Calculated properties

Within DD-PBE0 on HSE06 geometries, C on N's site next to C on N's site in wurtzite AlN in P63mc (charge -1, spin 1/2, about Cs symmetry, nucleus: Al with 3 N at 1.90 to 1.91 Å and 1 C at 1.91 Å, 3.63 Å from the atom with the most spin, mean of 2 alike) is found to have a ²⁷Al quadrupolar coupling constant of -8.02 MHz and a Voronoi atomic spin population ρ of 0.002 electrons.

Within DD-PBE0 on HSE06 geometries, an oxygen divacancy (Vac_O–Vac_O) in θ-aluminum oxide in C2/m (charge -1, spin 1/2, on the O site with 3 Al at a mean 1.83 Å and the O site with 3 Al at a mean 1.79 Å, about C1 symmetry, nucleus: Al with 3 O at 1.79 to 1.84 Å, 3.15 Å from the atom with the most spin) is found to have a ²⁷Al quadrupolar coupling constant of 12.5 MHz and a Voronoi atomic spin population ρ of 0.141 electrons.